Calculated properties

MgSn(BO3)2 [R-3, no. 148] by DFT-r2SCAN → energy of formation -2.5 eV/atom
Sr2LuMn2FeO9 [P21/c] by r2SCAN+U → net moment 0.7 μB/atom
FeZrF7 (iron zirconium fluoride) [P21, no. 4] by r2SCAN+U+rVV10 → density 4.08 g/cm³, energy above competing phases 22 meV/atom
MoFeGe (molybdenum iron germanide) [F-43m, no. 216], (331) facet, ISPIN = 1 by r2SCAN+rVV10 → surface energy 3.0 J/m2
Cr2SnBi4 intermetallic [P21/m, no. 11] by r2SCAN+rVV10 → volume 27 Å³/atom
CrAgAl2 intermetallic [Pmma, no. 51] by DFT-r2SCAN → net moment 0.0 μB/atom
TaNS [Pmmn, no. 59] by DFT-r2SCAN → energy of formation -1.2 eV/atom
SrLaMnRhO6 [R3] by r2SCAN+U → volume 12 Å³/atom
Hf3WN6 (hafnium tungsten nitride) [P-31c, no. 163] by DFT-r2SCAN → volume 12 Å³/atom
Ti18TaFeC20 [I4/m], double counting: fixed, bands: pbesol, kelvin: 600 by PBEsol+DMFT at 600 K with a fixed double counting → magnetic ions' share of the states at the poorer edge of the gap by DMFT, taken as 0 if there is no gap or a wide band sets it 0.00 %
Zr(HPO4)F2 [P-1, no. 2] by diffusion Monte Carlo on cohesion (with LDA's fixed nodes) → cohesive energy by diffusion Monte Carlo 5.57 eV per atom
BiMo2O7(O3) [P21/m, no. 11] by DFT-HSE06 → calculated least direct gap 3.48 eV
Rh4O3 (rhodium oxide) [P-4m2, no. 115] by DFT-r2SCAN → energy of formation -0.6 eV/atom
In3C (indium carbide) [P-3m1, no. 164] by DFT-r2SCAN → volume 22 Å³/atom
Y3GeO7 [C2221, no. 20] by DFT-r2SCAN → gain of a spin spiral over the lowest collinear order 0.0 meV per magnetic atom, angle from collinear of the spiral's nearest spins that turn 0.00 °, twist of the spin spiral 0 ° per nm
Cr4Zr3Se12 [P3] by r2SCAN+rVV10 → energy of formation -1.2 eV/atom
BaZrO2 [I4/mmm] by DFT-r2SCAN → volume 20 Å³/atom
antiperovskite Ca3SnO [Pm-3m] by DFT-HSE06 → calculated band gap 0.4 eV
GaRhO3 (gallium rhodium oxide) [R3c, no. 161], ISPIN = 1 by r2SCAN+U → energy of formation -1.6 eV/atom
Rb3AsSe4(010) slab [Pnma, no. 62] by DFT-r2SCAN → surface energy 0.2 J/m2
chalcopyrite ZnSnP2 [I-42d] by DFT-r2SCAN → calculated least direct gap 1.25 eV; vs experiment: band gap = 1.45 eV (298 K)
ordered YIn0.25Al0.75 [P4/mmm, no. 123] by DFT-r2SCAN → energy of formation -0.5 eV/atom
ordered Cd0.4Zn0.6O [Cmc21, no. 36] by DFT-r2SCAN → density 6.69 g/cm³, energy above competing phases 20 meV/atom, cohesive energy 3.54 eV/atom
Fe3Ga5O12 (iron gallium oxide) [Pm, no. 6] by DFT-r2SCAN → net moment 0.0 μB/atom